Calculated properties

Crystal & Symmetry & System & Functional & Remark & Formation energy E$_{f}$ [eV] \\
\hline
Hf3Te & P1 & neutral Te vacancy, 32-atom cell, Hf-rich & DFT-r2SCAN & - & 1.61 \\
Ta$_{2}$W$_{2}$S$_{3}$Se$_{5}$ & P3m1 & neutral W vacancy defect (VW) (site 2 of 2), 48-atom host supercell, chemical potentials taken from the elemental phases & r2SCAN+rVV10 & - & 5.32 \\
Zr$_{2}$WMoS$_{8}$ & Pmm2 & neutral S vacancy defect (VS) (next to 1 W and 2 Zr), 24-atom host supercell, chemical potentials taken from the elemental phases & DFT (LDA) & doubtful: it includes the strain energy of another functional's geometry & 2.68 \\
Sn$_{2}$Ge$_{3}$S$_{2}$Se$_{3}$ & Cm & neutral S vacancy defect (VS) (5-fold site), 50-atom host supercell, chemical potentials taken from the elemental phases & DFT (LDA) & doubtful: it includes the strain energy of another functional's geometry & 2.19 \\
Ru$_{5}$Rh & P-6m2 & neutral Ru vacancy defect (VRu) (site 1 of 3), supercell of 54 atoms, under rhodium-rich conditions & DFT-PBEsol & - & 2.97 \\
In$_{6}$AlP$_{6}$Sb & R3m & neutral Al-on-P antisite (AlP) (site 5 of 6), 42-atom host supercell, chemical potentials taken from the elemental phases & MS-PBEl & doubtful: it includes the strain energy of another functional's geometry & 2.56 \\
BaLaAuTe$_{3}$ & Cmcm & neutral Au-on-La antisite (AuLa), 36-atom host supercell, chemical potentials taken from the elemental phases & r2SCAN+D3(BJ) & - & 6.60 \\
Ba$_{2}$AuIn$_{3}$Al$_{4}$ & P-4m2 & neutral Ba vacancy defect (VBa), 30-atom host supercell, chemical potentials taken from the elemental phases & PET-MAD-S 1.6 (machine-learned potential) & - & 3.32 \\
K2TlSbCl6 & R3 & neutral Cl vacancy (site 1 of 2), 30-atom cell, from the pure elements & DFT-r2SCAN & - & 2.86 \\
Be$_{3}$HgZn$_{2}$Te$_{6}$ & P3m1 & neutral Te vacancy defect (VTe) (next to 3 Be and 1 Zn), 36-atom host supercell, chemical potentials taken from the elemental phases & DFT (LDA) & doubtful: it includes the strain energy of another functional's geometry & 3.99 \\
MgCd$_{2}$Zn$_{5}$O$_{8}$ & Pm & neutral O self-interstitial (O$_{\mathrm{i}}$), 32-atom host supercell, chemical potentials taken from the elemental phases & r2SCAN+rVV10 & - & 1.47 \\
Ba$_{2}$Ir$_{3}$AgSn$_{4}$ & P-4m2 & neutral Sn vacancy defect (VSn) (site 3 of 3), 30-atom host supercell, chemical potentials taken from the elemental phases & DFT-r2SCAN & - & 1.42 \\